Crystal & Symmetry & Theory & Remark & Formation energy [eV/atom] \\
\hline
Sr2SCl2 & P-3m1 & vdW-DF3-opt2 & - & -2.6 \\
NaGeSb & P3m1 & hybrid DFT (HSE06) & - & -0.2 \\
HCoO2 & Cmc21 & DFT (LDA) & doubtful: it includes the strain energy of another functional's geometry & -1.3 \\
MgLa2InN & P4/mmm & hybrid DFT (HSE06) & - & -0.8 \\
Ti3MoC2As2 & P3m1 & PET-OMat-S (machine-learned potential) & - & -0.8 \\
ordered Mg0.2Cd0.2Zn0.6Te & R3m & DFT (LDA) & doubtful: it includes the strain energy of another functional's geometry & -0.4 \\
Pt2Ag3 & R-3m & hybrid DFT (HSE06) & - & -0.1 \\
SrMgBiH & P4/nmm & hybrid DFT (HSE06) & - & -0.7 \\